At the HISS level, SrAg2SbAs(100) surface in P4/nmm, #129 (9.2 Å film) shows a work function Φ of 4.55 eV.
According to PBEsol, an antimony substitutional on vanadium (Sb_V) (site 1 of 2) in Zn2V3O8 in C2/m, #12 (1 in 6) has a density of states N(E) averaged over approximately E_F ± 0.4 eV of 0.315 states/eV per atom, a spin polarization P close to the Fermi level of 38.08 %, a net magnetic moment of the simulation cell (spin only) of 1.979 μB and a maximum site-projected spin moment of 1.053 μB.
According to MACE-MPA-0 (machine-learned potential), the (110) surface of InNiBi in F-43m (9.0 Å film) has a surface energy of 0.52 J m-2.
At the PBEsol level, neutral fluorine in an interstitial position (F_i) in ordered Hg0.5Zn0.5Se in Pmn2_1, #31 (32-atom cell, from the pure elements) shows an E_f of -1.53 eV.
At the HSE03 level, CoPt5(010) surface in Cmmm, #65 (11.6 Å film) shows a magnetization M of 0.57 μ_B/atom.
According to LDA, neutral lithium in an interstitial position (Li_i) in Sr2SiS4 in Ama2, #40 (28-atom cell, from the pure elements) (remark: doubtful: it includes the strain energy of another functional's geometry) has an E_f of 0.14 eV.
According to HISS, the (11-20) surface of KNaCu2Te2 in P-3m1 (6.6 Å film) has an IP of 5.18 eV.
According to r2SCAN, AgAuCu2F12 in C2 has a maximum site-projected spin moment of 0.904 μB and a mixing enthalpy with respect to P312 AgCuF6 and P312 AuCuF6 of -46.84 meV/atom.
According to r2SCAN+rVV10, a neutral missing nickel atom (v_Ni) (site 2 of 3) in Sr2Ni4SnSb3 in P-4m2, #115 (30-atom cell) has a density of states N(E) averaged over approximately E_F ± 0.4 eV of 0.550 states/eV per atom.
According to HSE06, a neutral missing zirconium atom (v_Zr) in HfZr2Ti2N5 in Immm, #71 (50-atom cell, from the pure elements) (remark: doubtful: it includes the strain energy of another functional's geometry) has an E_f of 2.70 eV.
At the MACE-MPA-0 (machine-learned potential) level, Be3CuS4 in P-43m shows a bulk elastic modulus of 76 GPa.
According to PBEsol+D3, an atomically thin sheet of HgPF6Br in P1, #1 (1 layer) (remark: doubtful) has a hole effective mass (harmonic mean over directions) of 1.393 m₀.